TiNbAlC in P-6m2
functional: DFT (LDA)
mean density of states in a window of roughly ±0.2 eV centred on E_F: 0.356 states/eV per atom

BiTaTe4 in Pmn21
functional: PET-MAD-S 1.6 (machine-learned potential)
volume per atom: 34.1 Å³/atom

Li2BrI in P3m1, neutral vacancy on the lithium sublattice (next to 3 Br and 1 I), supercell size: 36 atoms
functional: PBE+D3(BJ)
calculated largest spacing between adjacent energy levels near the Fermi level: 4.384 eV
calculated highest occupied to lowest unoccupied eigenvalue gap: 0.000 eV

LaNbO4 (lanthanum niobate) in I41/a, (001) slab, 11.7 Å thick film
functional: DFT-PBE
IP: 6.92 eV

SnGeTe2 in Cm, (010) slab, 8.6 Å thick film
functional: optB86b-vdW
IP: 4.60 eV

ZrNI in R-3m, neutral Zr vacancy, 24-atom cell
functional: DFT (LDA)
remark: doubtful: the moment doesn't fit the electron count, so bands are partly filled on this k-mesh
calculated largest spacing between adjacent energy levels near the Fermi level: 1.030 eV
calculated highest occupied to lowest unoccupied eigenvalue gap: 0.000 eV

LiZnNbO4 in P4122, Ta substituting for Nb, 1 in 4
functional: PBE0@PBE
calculated largest spacing between adjacent energy levels near the Fermi level: 5.741 eV
calculated highest occupied to lowest unoccupied eigenvalue gap: 5.741 eV

Sn3Si in R3m, (11-20) slab, H-terminated 6.7 Å slab
functional: DFT-PBE
conduction band minimum below the vacuum level: 3.74 eV